Mn (space group Fm-3m), at 6 GPa
functional: PET-OMat-S (machine-learned potential)
enthalpy difference with respect to bcc: -57.63 meV per atom